{"formula": "aqueous half-reaction [MoOCl2(OH)(H2O)2] + e⁻ ⇌ [MoCl2(OH)3(H2O)]⁻", "xc": "PBE0-D3(BJ)/SMD//B3LYP-D4 with 12 explicit outer waters", "remark": "the method's mean absolute error on like measurements is 0.19 V", "standard reduction potential vs. SHE [V]": -0.24}
{"formula": "the aqueous half-reaction [RuF(OH)3(H2O)2] + H⁺ + e⁻ ⇌ [RuF(OH)2(H2O)3]", "xc": "ωB97M-V/SMD//B3LYP-D4 with no outer waters", "remark": "this method missed its lab check; the method's mean absolute error on like measurements is 0.49 V", "standard reduction potential vs. SHE [V]": 0.75}
{"formula": "aqueous half-reaction [Ti(H2O)7]⁴⁺ + e⁻ ⇌ [Ti(H2O)6]³⁺ + H2O", "xc": "r2SCAN-D4/SMD//B3LYP-D4 with 12 explicit outer waters", "remark": "the method's mean absolute error on like measurements is 0.30 V", "standard reduction potential vs. SHE [V]": 0.58}
{"formula": "aqueous half-reaction [Fe(NH3)4(H2O)2]³⁺ + e⁻ ⇌ [Fe(NH3)4(H2O)2]²⁺", "xc": "r2SCAN-D4/SMD//B3LYP-D4 with 12 explicit outer waters", "remark": "the method's mean absolute error on like measurements is 0.30 V; a species may have a lower form", "standard reduction potential vs. SHE [V]": 0.45}